compound; symmetry; case; theory; calculated band gap [eV]; experiment
rutile (TiO₂); -; (110) biaxial strain, ε∥ = +3%, ε⊥ = 0; GW (G0W0@PBE); 3.0; unstrained TiO2 (rutile, P42/mnm): band gap = 3.0 eV (direct)
CaCdZnO3; P3m1; -4.5% biaxial strain in the (0001) plane; HSE; 2.0; -